- Ba4Mg(CN2)4F2 (P21/c): DFT-r2SCAN energy separation ΔE to the next valence band 0.03 eV
- trigonal SrAlSnH (P3m1, No. 156): DFT-r2SCAN energy separation ΔE to the next valence band 0.00 eV